When an ordered monolayer of the phosphonic acid C12H27O3P (R-PO(OH)2 → RPO3* + H2, R = dodecyl) on clean Ru(0001) (molecular coverage 3.97 nm⁻², 1 per periodic cell) is calculated with r2SCAN+rVV10 on rev-vdW-DF2 geometries (remark: not checked against measurements), the reaction energy per molecule (from the uncoated surface and the gas, negative if favourable) is -3.08 eV and the work function of the uncoated surface is 5.17 eV.

When an ordered monolayer of the phosphonic acid C12H11O3P (R-PO(OH)2 → RPO3H* + ½ H2, R = biphenyl-4-yl) on clean W(110) (molecular coverage 3.54 nm⁻², 1 per periodic cell) is calculated with BEEF-vdW on rev-vdW-DF2 geometries (remark: not checked against measurements), the reaction energy per molecule (from the uncoated surface and the gas, negative if favourable) is -2.79 eV and the work function of the uncoated surface is 5.05 eV.

When an ordered monolayer of the thiol C11H22S (R-SH → RS* + H*, R = undec-10-enyl, H* on a surface anion) on alpha-phase Al2O3 with a clean exposed (0001) plane (molecular coverage 2.56 nm⁻², 1 per periodic cell) is calculated with BEEF-vdW on rev-vdW-DF2 geometries (remark: not checked against measurements), the reaction energy per molecule (from the uncoated surface and the gas, negative if favourable) is -1.90 eV.

We ran r2SCAN+rVV10 on rev-vdW-DF2 geometries on an ordered monolayer of the phosphonic acid C12H24F3O3P (R-PO(OH)2 → RPO3H* + H*, R = 12,12,12-trifluorododecyl, H* on a surface anion) on unmodified WO3(001) in the monoclinic phase (molecular coverage 3.69 nm⁻², 2 per periodic cell) (remark: not checked against measurements; protons moved, so the layer isn't quite the equation's product) and found that its reaction energy per molecule (from the uncoated surface and the gas, negative if favourable) is -3.05 eV.

When an ordered monolayer of the phosphonic acid C8H19O3P (R-PO(OH)2 → RPO3* + H2, R = octyl) on bare TiN(100) (4.48 molecules per nm², 2 per cell) is calculated with rev-vdW-DF2 (remark: not checked against measurements), the reaction energy per molecule (from the uncoated surface and the gas, negative if favourable) is -3.15 eV, the reaction energy per area (from the uncoated surface and the gas, negative if favourable) is -14.1 eV/nm² and the work function of the uncoated surface is 3.19 eV.

When an ordered monolayer of the thiol C12H10S (R-SH → RS* + ½ H2, R = biphenyl-4-yl) on bare Au(111) (3.92 molecules per nm², 2 per cell) is calculated with r2SCAN+rVV10 on rev-vdW-DF2 geometries (remark: not checked against measurements; without the metal adatoms that real thiolates bind; without the herringbone reconstruction), the reaction energy per molecule (from the uncoated surface and the gas, negative if favourable) is -1.31 eV.

When an ordered monolayer of the thiol C4H10S (R-SH → RS* + H*, R = butyl, H* on a surface anion) on clean TiO2 anatase (101) (molecular coverage 5.17 nm⁻², 2 per periodic cell) is calculated with optB88-vdW on rev-vdW-DF2 geometries (remark: not checked against measurements; protons moved, so the layer isn't quite the equation's product), the reaction energy per molecule (from the uncoated surface and the gas, negative if favourable) is -1.21 eV.

When an ordered monolayer of the carboxylic acid C12H24O2 (R-COOH → RCOO* + H*, R = undecyl, H* on a surface anion) on unmodified HfO2(001) in the monoclinic phase (molecular coverage 3.79 nm⁻², 1 per periodic cell) is calculated with r2SCAN+rVV10 on rev-vdW-DF2 geometries (remark: not checked against measurements; includes a rearrangement of the surface), the reaction energy per molecule (from the uncoated surface and the gas, negative if favourable) is -3.55 eV.

We ran BEEF-vdW on rev-vdW-DF2 geometries on an ordered monolayer of the thiol C12H23F3S (R-SH → RS* + ½ H2, R = 12,12,12-trifluorododecyl) on bare Mo(110) (4.09 molecules per nm², 2 per cell) (remark: not checked against measurements) and found that its reaction energy per molecule (from the uncoated surface and the gas, negative if favourable) is -3.01 eV and its work function of the uncoated surface is 4.80 eV.

We ran BEEF-vdW on rev-vdW-DF2 geometries on an ordered monolayer of the thiol C11H24S (R-SH → RS* + ½ H2, R = undecyl) on clean Cu(111) (molecular coverage 3.64 nm⁻², 1 per periodic cell) (remark: not checked against measurements; without the metal adatoms that real thiolates bind) and found that its reaction energy per molecule (from the uncoated surface and the gas, negative if favourable) is -1.30 eV.

We ran BEEF-vdW on rev-vdW-DF2 geometries on an ordered monolayer of the alkyne C12H5F17 (Si-H* + R-C≡CH → Si-CH=CHR*, R = 1H,1H,2H,2H-perfluorodecyl) on dimerized Si(100)-(2×1) with each dimer atom's dangling bond saturated by one H (molecular coverage 2.26 nm⁻², 2 per periodic cell) (remark: not checked against measurements) and found that its reaction energy per molecule (from the uncoated surface and the gas, negative if favourable) is -2.75 eV.

We ran rev-vdW-DF2 on an ordered monolayer of the thiol C2H6S (R-SH → RS* + ½ H2, R = ethyl) on clean Co(0001) (molecular coverage 3.81 nm⁻², 1 per periodic cell) (remark: not checked against measurements) and found that its reaction energy per molecule (from the uncoated surface and the gas, negative if favourable) is -1.81 eV, its reaction energy per area (from the uncoated surface and the gas, negative if favourable) is -6.9 eV/nm² and its work function of the uncoated surface is 5.23 eV.

We ran optB88-vdW on rev-vdW-DF2 geometries on an ordered monolayer of the thiol C12H26S (R-SH → RS* + ½ H2, R = dodecyl) on clean Ta(110) (molecular coverage 5.21 nm⁻², 2 per periodic cell) (remark: not checked against measurements) and found that its reaction energy per molecule (from the uncoated surface and the gas, negative if favourable) is -3.86 eV.

We ran BEEF-vdW on rev-vdW-DF2 geometries on an ordered monolayer of the thiol C2H6S (R-SH → RS* + ½ H2, R = ethyl) on bare Ag(111) (5.56 molecules per nm², 2 per cell) (remark: not checked against measurements; without the metal adatoms that real thiolates bind) and found that its reaction energy per molecule (from the uncoated surface and the gas, negative if favourable) is -0.30 eV.

We ran BEEF-vdW on rev-vdW-DF2 geometries on an ordered monolayer of the phosphonic acid C8H19O3P (R-PO(OH)2 → RPO3H* + H*, R = octyl, H* on a surface anion) on unmodified ZrO2(-111) in the monoclinic phase (molecular coverage 2.25 nm⁻², 1 per periodic cell) (remark: not checked against measurements; protons moved, so the layer isn't quite the equation's product) and found that its reaction energy per molecule (from the uncoated surface and the gas, negative if favourable) is -3.22 eV.